Simulation summary

RPBE gives Al located at the Σ5 (001) twist grain boundary of bcc Mo (1 solute atom per 0.99 nm²) (remark: the same calculation in r2SCAN missed its lab check) a segregation energy at the most stable site, relative to a substitutional site in bulk Mo (negative = favorable segregation) of -0.24 eV.